Calculated properties

Task: estimate the a collision-limit estimate on ωB97M(2)//PBE0-D3(BJ) result for the gas-phase reaction GeH3(CF3) → GeH2(CF3) + H (remark: not checked against measurements).
Answer: log10 of the upper-bound first-order rate constant (s⁻¹) in the high-pressure limit at 200 °C -22.4, log10 of the upper-bound first-order rate constant (s⁻¹) in the high-pressure limit at 300 °C -15.5 and log10 of the upper-bound first-order rate constant (s⁻¹) in the high-pressure limit at 400 °C -10.6

Q: What does a collision-limit estimate on ωB97M(2)//PBE0-D3(BJ) give for the gas-phase reaction SiCl3(O2CH) → SiCl3 + O2CH (remark: not checked against measurements)?
A: The log10 of the upper-bound first-order rate constant (s⁻¹) in the high-pressure limit at 200 °C is -35.2, the log10 of the upper-bound first-order rate constant (s⁻¹) in the high-pressure limit at 300 °C is -25.7 and the log10 of the upper-bound first-order rate constant (s⁻¹) in the high-pressure limit at 400 °C is -19.0.